Sn₂Ge₂Se₃Te in Pm, uniaxially strained by -0.8% along [010] by GW (G₀W₀@PBE) -> calculated band gap 0.5 eV
InAl2Sb3 in P3m1 by r2SCAN+rVV10 -> calculated band gap 0.0 eV
BeGeP₂ in P3m1, lattice fixed to that of BeGeAs₂ by hybrid DFT (HSE06) -> calculated band gap 0.6 eV
GeSi₃O₈ in C2 by HSE06@PBE -> calculated band gap 6.7 eV